First-principles data

According to DFT-r2SCAN, an O atom (bonded to 3 In; 1.56 Å from the defect) at interstitial H (charge +1; as a hydroxyl; nearest metals Zn at 2.4 Å, In at 2.6 Å, Ga at 2.6 Å, In at 2.8 Å and In at 2.9 Å) in a-InGaZnO4 (cooling rate 270 K/ps) (remark: not checked against measurements; a learned potential made the glass; without the cell's charged background, about 0.2 eV higher per unit of positive charge; with the core hole its sign may differ) has an O 1s XPS binding energy shift (initial-state approximation) referenced to the mean of all O sites in the defect-free film of -0.08 eV and an initial-state O 1s core-level binding energy shift relative to the same atom in the defect-free structure of 0.52 eV.
According to DFT-r2SCAN, an O atom (bonded to 2 In and 2 Zn; 2.62 Å from the defect) at an O vacancy holding two H (charge 0; as two H on metals; the missing O was bonded to 2 In and 2 Zn; nearest metals Zn at 1.9 Å, Zn at 2.3 Å, In at 2.4 Å, In at 2.6 Å and Zn at 2.7 Å) in amorphous In-Zn oxide (In:Zn = 1:3) (remark: not checked against measurements; a learned potential made the glass; includes a lasting rearrangement of the glass; with the core hole its sign may differ) has an O 1s XPS binding energy shift (initial-state approximation) referenced to the mean of all O sites in the defect-free film of -0.43 eV and an initial-state O 1s core-level binding energy shift relative to the same atom in the defect-free structure of 0.18 eV.